Simulation summary

* MoOCl4 in I4, N substituting for O, 1 in 4: HSE06+D3(BJ) total magnetization of the cell 1 μ_B, highest spin moment of any atom 0.275 μ_B
* Ga2S3 in No. 109, substitutional Co impurity at the Ga site, on 1 of 16 sublattice sites: DFT (PBEsol) total magnetization of the cell 2 μ_B, highest spin moment of any atom 1.362 μ_B
* Zn4S3Te in No. 38, substitutional Bi impurity at the Te site, on 1 of 4 sublattice sites: vdW-DF2 (remark: doubtful) total magnetization of the cell 0.260 μ_B, highest spin moment of any atom 0.065 μ_B
* VIn2AlO6 in R3, Co substituting for V, 1 in 4: PBEsol+U total magnetization of the cell 7.935 μ_B, highest spin moment of any atom 2.706 μ_B
* CsCrTe2 in No. 160, neutral F interstitial defect, periodic cell with 28 atoms: r²SCAN+rVV10 total magnetization of the cell 20.05 μ_B, highest spin moment of any atom 3.386 μ_B
* SnGaF5 in C2/c, Bi substituting for Sn, 25% Bi: EV93 total magnetization of the cell 1.005 μ_B, highest spin moment of any atom 0.375 μ_B
* orthorhombic SrSnO3 in No. 62, substitutional Rb impurity at the Sr site, on 1 of 8 sublattice sites: DFT (PBEsol) (remark: doubtful) total magnetization of the cell 0.175 μ_B, highest spin moment of any atom 0.022 μ_B
* Cu4MnSi2S7 in P1, neutral S vacancy (site 4 of 4), 28-atom cell: DFT (PBEsol) total magnetization of the cell 10 μ_B, highest spin moment of any atom 4.132 μ_B
* MgLa2TiO6 in P21/c, Br substituting for O (site 3 of 3), 1 in 24: DFT (PBEsol) total magnetization of the cell 1 μ_B, highest spin moment of any atom 0.191 μ_B
* GdSnO in P4/nmm, Cl substituting for O, 1 in 8: hybrid DFT (HSE06) (remark: doubtful) total magnetization of the cell 56.01 μ_B
* rhombohedral BiAlO3 in R3c, Ag substituting for Al, 1 in 8: BEEF-vdW total magnetization of the cell 1.998 μ_B, highest spin moment of any atom 0.725 μ_B
* HgGaTeI, substitutional Zn impurity at the Ga site in a sheet, on 1 of 9 sublattice sites: r²SCAN+rVV10 total magnetization of the cell 1 μ_B, highest spin moment of any atom 0.130 μ_B
* orthorhombic Cu2ZnSiS4, substitutional Ta impurity at the Cu site, doped with 12.5% tantalum: DFT (LDA) (remark: doubtful: the moment doesn't fit the electron count, so bands are partly filled on this k-mesh) total magnetization of the cell 1.366 μ_B, highest spin moment of any atom 0.587 μ_B
* Cd6STe5 in No. 156, substitutional Ag impurity at the Cd site (site 4 of 6), on 1 of 18 sublattice sites: BEEF-vdW (remark: doubtful: the moment doesn't fit the electron count, so bands are partly filled on this k-mesh) total magnetization of the cell 0.527 μ_B, highest spin moment of any atom 0.054 μ_B
* VW2TaS8 in P3m1, neutral W vacancy (site 1 of 2), 36-atom cell: DFT (PBEsol) (remark: doubtful) total magnetization of the cell 2.676 μ_B
* ScCo in Pm-3m, W substituting for Sc, 1 in 16: DFT (LDA) (remark: doubtful: the moment doesn't fit the electron count, so bands are partly filled on this k-mesh) total magnetization of the cell 3.693 μ_B, highest spin moment of any atom 0.327 μ_B
* fergusonite YNbO4 in C2/c, Sc substituting for Nb, 1 in 4: PBEsol+SOC total magnetization of the cell 1.999 μ_B, highest spin moment of any atom 0.525 μ_B, maximum on-site orbital magnetic moment (absolute value) 0.005 μ_B
* GdNbO4 in C2/c, Au substituting for Nb, 1 in 4: DFT (r2SCAN) total magnetization of the cell 28 μ_B, highest spin moment of any atom 6.921 μ_B
* MgZn5S5Se in No. 156, substitutional Bi impurity at the Se site, on 1 of 4 sublattice sites: PBEsol+D3(BJ) (remark: doubtful: the moment doesn't fit the electron count, so bands are partly filled on this k-mesh) total magnetization of the cell 0.555 μ_B, highest spin moment of any atom 0.262 μ_B
* BaGa2O4 in No. 40, neutral Ga vacancy, periodic cell with 42 atoms: DFT (r2SCAN) total magnetization of the cell 1 μ_B, highest spin moment of any atom 0.524 μ_B
* trirutile-type MgTa2O6, substitutional Mn impurity at the Mg site, on 1 of 4 sublattice sites: EV93 total magnetization of the cell 5 μ_B
* MgGa2SnN4 in I-42m, Nb substituting for Sn, 1 in 4: hybrid DFT (HSE06) (remark: doubtful) total magnetization of the cell 0.500 μ_B, highest spin moment of any atom 0.360 μ_B
* Ba2OsHO6 in No. 8, substitutional K impurity at the Ba site, on 1 of 10 sublattice sites: r²SCAN+D3(BJ) (remark: not the ground state) total magnetization of the cell 4 μ_B, highest spin moment of any atom 0.410 μ_B
* KCrO2 in C2/m, Sn substituting for Cr, 1 in 8: LAK (remark: doubtful: the run may have ended in a false, metastable or unconverged electronic or spin state) total magnetization of the cell 2 μ_B
* K3ScV2O8 in No. 164, substitutional Ba impurity at the K site (12-fold site), doped with 11.1% barium: DFT (r2SCAN) total magnetization of the cell 0.996 μ_B, highest spin moment of any atom 0.119 μ_B
* cubic BN, substitutional Cr impurity at the B site, on 1 of 27 sublattice sites: DFT (PBEsol) total magnetization of the cell 3 μ_B, highest spin moment of any atom 2.067 μ_B
* Cd9Al2Zn13O24 in No. 143, dopants on mutually distant sites: PBEsol+U (remark: doubtful) total magnetization of the cell 0.004 μ_B
* karrooite (MgTi2O5) in No. 63, substitutional Ga impurity at the Mg site, doped with 16.7% gallium: DFT (r2SCAN) total magnetization of the cell 1 μ_B, highest spin moment of any atom 0.089 μ_B
* La3MnGaS7 in P63, neutral O interstitial, 24-atom cell: PBEsol+SOC (remark: not the ground state) total magnetization of the cell 9.992 μ_B, highest spin moment of any atom 4.190 μ_B, maximum on-site orbital magnetic moment (absolute value) 0.006 μ_B
* monoclinic ZrO2 in No. 14, substitutional Rh impurity at the Zr site, on 1 of 8 sublattice sites: DFT (LDA) total magnetization of the cell 1 μ_B, highest spin moment of any atom 0.443 μ_B
* Na2H4NiSe2O10 in No. 2, substitutional Te impurity at the Se site, on 1 of 4 sublattice sites: DFT (r2SCAN) (remark: doubtful: the cell isn't fully relaxed) total magnetization of the cell 4 μ_B, highest spin moment of any atom 1.709 μ_B
* Al7P2As5 in No. 8, neutral As vacancy (site 3 of 5), periodic cell with 42 atoms: DFT (PBEsol) (remark: doubtful: the moment doesn't fit the electron count, so bands are partly filled on this k-mesh) total magnetization of the cell 0.500 μ_B, highest spin moment of any atom 0.035 μ_B